DFT results

Crystal  Symmetry  System  Theory  Remark  Result
MgO (magnesium oxide)  -  titanium in an interstitial position (Ti_i), using elemental reference phases for the atomic chemical potentials  HSE  a lower state may be missing; the guest may have taken a host atom's site; a hybrid suits this metal reservoir poorly; not checked against measurements  formation energy with Fermi level at valence band top (charge +4) -4.97 eV
ScAl7N8  Cm  Mo on Sc's site, an ordered alloy, in the growth that favours it most, with chemical potentials relative to the elements of -0.07 eV for Mo and -3.33 eV for Sc  r2SCAN with HSE06 band edges  the host itself is unstable; the chemical potentials are unsure; not checked against measurements  formation energy with Fermi level at valence band top (charge +2) -3.93 eV; formation energy with Fermi level at valence band top (charge +1) -1.84 eV; formation energy with Fermi level at valence band top (charge 0) 2.25 eV; formation energy with Fermi level at valence band top (charge -1) 7.05 eV; formation energy with Fermi level at valence band top (charge -2) 12.03 eV; formation energy with Fermi level in mid gap 0.83 eV
m-zirconia  -  cobalt in an interstitial position (Co_i), under the most favourable growth conditions for the dopant, Δμ_Co = 0 eV relative to the elemental phase  r2SCAN with HSE06 band edges  a lower state may be missing; an unsure finite-size correction; not checked against measurements  formation energy with Fermi level at valence band top (charge +4) -5.46 eV
YAG (YAG)  Ia-3d  aluminum-site carbon (C_Al), 24d Wyckoff site, 4 O neighbors at an average of 1.77 Å, most favourable growth conditions, Δμ_C = 0 eV and Δμ_Al = -4.81 eV relative to the elemental phases  r2SCAN with HSE06 band edges  not checked against measurements  formation energy with Fermi level at valence band top (charge +1) -1.47 eV; formation energy with Fermi level at valence band top (charge 0) 3.79 eV; formation energy with Fermi level at valence band top (charge -1) 8.48 eV; formation energy with Fermi level in mid gap 1.66 eV
ZnInGaO4 (indium gallium zinc oxide)  R3m  zinc-site bismuth (Bi_Zn), under the most favourable growth conditions for the dopant, Δμ_Bi = 0 eV and Δμ_Zn = -1.15 eV relative to the elemental phases  r2SCAN with HSE06 band edges + a hydrogenic model with r2SCAN's band mass  not checked against measurements  formation energy with Fermi level at valence band top (charge 0) 1.56 eV
B-niobium pentoxide  C2/c  molybdenum in an interstitial position (Mo_i), under the most favourable growth conditions for the dopant, Δμ_Mo = 0 eV relative to the elemental phase  r2SCAN with HSE06 band edges  a lower state may be missing; not checked against measurements  formation energy with Fermi level at valence band top (charge +3) -8.63 eV; formation energy with Fermi level at valence band top (charge +2) -5.64 eV; formation energy with Fermi level at valence band top (charge +1) -2.57 eV; formation energy with Fermi level at valence band top (charge 0) 0.78 eV
ZnO (zinc oxide)  -  aluminum in an interstitial position (Al_i), under the most favourable growth conditions for the dopant, Δμ_Al = -3.57 eV relative to the elemental phase  r2SCAN with HSE06 band edges  a lower state may be missing; an unsure finite-size correction; not checked against measurements  formation energy with Fermi level at valence band top (charge +3) -2.86 eV; formation energy with Fermi level in mid gap 0.96 eV
GaN (gallium nitride)  -  molybdenum in an interstitial position (Mo_i), under the most favourable growth conditions for the dopant, Δμ_Mo = -0.16 eV relative to the elemental phase  r2SCAN with HSE06 band edges  a lower state may be missing; an unsure finite-size correction; not checked against measurements  formation energy with Fermi level at valence band top (charge +5) 2.04 eV; formation energy with Fermi level at valence band top (charge +4) 2.00 eV; formation energy with Fermi level at valence band top (charge +3) 2.71 eV
Cu2O  Pn-3m  C on Cu's site, with chemical potentials relative to the elements of 0 eV for C and 0 eV for Cu  r2SCAN with HSE06 band edges + a hydrogenic model with r2SCAN's band mass  not checked against measurements  formation energy with Fermi level at valence band top (charge 0) 4.56 eV
Si2CN4 (silicon carbodiimide nitride)  Aea2  silicon-site antimony (Sb_Si), growth conditions Δμ_Sb = 0 eV and Δμ_Si = -2.98 eV, measured from the elemental solids or gases  r2SCAN with HSE06 band edges  the host itself is unstable; the chemical potentials are unsure; not converged with the cell's size; not checked against measurements  formation energy with Fermi level at valence band top (charge +1) 0.69 eV; formation energy with Fermi level at valence band top (charge -1) 4.75 eV; formation energy with Fermi level in mid gap 1.86 eV
2H-tungsten diselenide  P6_3/mmc  tungsten-site strontium (Sr_W), under the most favourable growth conditions for the dopant, Δμ_Sr = -4.74 eV and Δμ_W = -1.83 eV relative to the elemental phases  r2SCAN+rVV10 with HSE06 band edges  not checked against measurements  formation energy with Fermi level at valence band top (charge 0) 5.60 eV; formation energy with Fermi level at valence band top (charge -2) 6.94 eV
2H-MoSe2  P63/mmc  Ru on Mo's site, in the growth that favours it most, with chemical potentials relative to the elements of -1.64 eV for Ru and -2.27 eV for Mo  r2SCAN+rVV10 with HSE06 band edges  not checked against measurements  formation energy with Fermi level at valence band top (charge +2) 0.93 eV; formation energy with Fermi level at valence band top (charge +1) 1.09 eV; formation energy with Fermi level at valence band top (charge 0) 1.71 eV; formation energy with Fermi level at valence band top (charge -1) 2.91 eV; formation energy with Fermi level in mid gap 1.71 eV
paratellurite (tellurium dioxide)  -  tellurium-site gallium (Ga_Te), growth conditions Δμ_Ga = 0 eV and Δμ_Te = 0 eV, measured from the elemental solids or gases  r2SCAN with HSE06 band edges  not checked against measurements  formation energy with Fermi level at valence band top (charge -1) 0.61 eV; formation energy with Fermi level in mid gap -1.47 eV
wurtzite beryllium oxide  -  beryllium-site lanthanum (La_Be), under the most favourable growth conditions for the dopant, Δμ_La = -0.43 eV and Δμ_Be = -0.12 eV relative to the elemental phases  r2SCAN with HSE06 band edges  the defect may not keep this charge in a larger cell; an unsure finite-size correction; not checked against measurements  formation energy with Fermi level at valence band top (charge +2) 2.13 eV
hawleyite (cadmium sulfide)  -  ruthenium in an interstitial position (Ru_i), under the most favourable growth conditions for the dopant, Δμ_Ru = 0 eV relative to the elemental phase  r2SCAN with HSE06 band edges  a lower state may be missing; not checked against measurements  formation energy with Fermi level at valence band top (charge +2) 0.92 eV; formation energy with Fermi level at valence band top (charge +1) 1.91 eV; formation energy with Fermi level at valence band top (charge 0) 3.79 eV; formation energy with Fermi level in mid gap 2.96 eV
Al7InN8  Cm  indium-site tin (Sn_In), ordered alloy, chemical potentials vs. elemental references: 0 eV (Sn), 0 eV (In)  r2SCAN with HSE06 band edges  not checked against measurements  formation energy with Fermi level at valence band top (charge +1) -2.21 eV; formation energy with Fermi level at valence band top (charge -1) 6.73 eV; formation energy with Fermi level in mid gap 0.06 eV
monoclinic arsenic triselenide  -  arsenic-site zinc (Zn_As), at the 4e position coordinated by 3 Se atoms, mean bond length 2.42 Å, optimal growth conditions for incorporation, with Zn and As chemical potentials of -1.66 and -0.34 eV referenced to the pure elements  r2SCAN+rVV10 with HSE06 band edges  not checked against measurements  formation energy with Fermi level at valence band top (charge +3) 0.66 eV; formation energy with Fermi level at valence band top (charge +1) 1.04 eV; formation energy with Fermi level at valence band top (charge -1) 1.94 eV; formation energy with Fermi level in mid gap 0.94 eV
sapphire (alumina)  -  aluminum-site gallium (Ga_Al), under the most favourable growth conditions for the dopant, Δμ_Ga = -3.57 eV and Δμ_Al = -6.62 eV relative to the elemental phases  r2SCAN with HSE06 band edges  not checked against measurements  formation energy with Fermi level at valence band top (charge 0) 0.17 eV; formation energy with Fermi level at valence band top (charge -1) 8.01 eV; formation energy with Fermi level at valence band top (charge -2) 15.35 eV; formation energy with Fermi level in mid gap 0.17 eV
magnesium aluminate spinel  -  magnesium-site germanium (Ge_Mg), under the most favourable growth conditions for the dopant, Δμ_Ge = 0 eV and Δμ_Mg = -3.47 eV relative to the elemental phases  r2SCAN with HSE06 band edges  not checked against measurements  formation energy with Fermi level at valence band top (charge +2) -6.52 eV; formation energy with Fermi level at valence band top (charge +1) -1.91 eV; formation energy with Fermi level at valence band top (charge 0) 2.52 eV; formation energy with Fermi level in mid gap 0.66 eV
alpha-germanium selenide  -  germanium-site gallium (Ga_Ge), under the most favourable growth conditions for the dopant, Δμ_Ga = -1.06 eV and Δμ_Ge = 0 eV relative to the elemental phases  r2SCAN+rVV10 with HSE06 band edges  not checked against measurements  formation energy with Fermi level at valence band top (charge +1) 0.83 eV; formation energy with Fermi level at valence band top (charge 0) 1.14 eV; formation energy with Fermi level at valence band top (charge -1) 1.59 eV; formation energy with Fermi level in mid gap 0.91 eV
GaP (gallium phosphide)  -  gallium-site cobalt (Co_Ga), under the most favourable growth conditions for the dopant, Δμ_Co = -0.38 eV and Δμ_Ga = -0.39 eV relative to the elemental phases  r2SCAN with HSE06 band edges  not checked against measurements  formation energy with Fermi level at valence band top (charge +2) 1.78 eV; formation energy with Fermi level at valence band top (charge 0) 1.87 eV; formation energy with Fermi level at valence band top (charge -1) 2.17 eV; formation energy with Fermi level at valence band top (charge -2) 4.10 eV; formation energy with Fermi level at valence band top (charge -3) 6.96 eV; formation energy with Fermi level in mid gap 1.04 eV
AlSb (aluminum antimonide)  -  antimony-site arsenic (As_Sb), under the most favourable growth conditions for the dopant, Δμ_As = -0.74 eV and Δμ_Sb = 0 eV relative to the elemental phases  r2SCAN+rVV10 with HSE06 band edges  not checked against measurements  formation energy with Fermi level at valence band top (charge 0) 0.21 eV; formation energy with Fermi level in mid gap 0.21 eV
GeSi3  P-4m2  silicon-site boron (B_Si), ordered alloy, Wyckoff position 1c coordinated by 4 Si atoms at 2.36 Å on average, in the growth limit that minimizes the defect formation energy, with B and Si chemical potentials of -0.06 and 0 eV referenced to the pure elements  r2SCAN with HSE06 band edges + a hydrogenic model with r2SCAN's band mass  not checked against measurements  formation energy with Fermi level at valence band top (charge 0) 1.17 eV
Si (silicon)  -  zinc in an interstitial position (Zn_i), under the most favourable growth conditions for the dopant, Δμ_Zn = 0 eV relative to the elemental phase  r2SCAN with HSE06 band edges  a lower state may be missing; not checked against measurements  formation energy with Fermi level at valence band top (charge +2) 1.58 eV; formation energy with Fermi level at valence band top (charge +1) 1.85 eV; formation energy with Fermi level at valence band top (charge 0) 2.71 eV; formation energy with Fermi level in mid gap 2.42 eV